DFT results

Crystal  Symmetry  System  Method  Remark  Shortest distance from Nd to its first shell of neighbours [Å]
intermetallic NdNi4Cu  Cmmm  -0.75% biaxial strain in the (001) plane  DFT-PBEsol  doubtful: the cells may be in different spin or electronic states, so their differences needn't come from the stated change  2.746